Formula & System & Theory & Remark & Highest Γ-point phonon frequency [cm⁻¹] \\
\hline
2H-NbSe₂ & (0001)-plane biaxial strain: +3% & r2SCAN+D3(BJ) & without LO-TO splitting & 276 \\